[WC] monoclinic Si₄Se₅S (C2/m): density of states within about 0.2 eV of the Fermi energy = 0.252 states/eV per atom
[LDA] hexagonal tantalum phosphide (TaP) (P6₃/mmc): cell volume per atom = 18.4 Å³/atom
[r²SCAN] hexagonal lanthanum manganese aluminum sulfide (La₃MnAlS₇) (P6₃), ferromagnetic (0001) sheets with alternating magnetization: calculated VBM–CBM gap = 2.13 eV
[PBEsol] rhombohedral Ba₂SrIn₃Ge₃H₃ (R3), lattice fixed to that of Ba₂SrIn₃Sn₃H₃: onset of the high-absorption region (α ≥ 10/μm) = 0.931 eV, reflectance R at λ = 589 nm = 54.61 %, refractive index at 589 nm = 4.593, absorption index k at 589 nm = 3.032, refractive index at 193 nm = 0.669, absorption index k at 193 nm = 1.587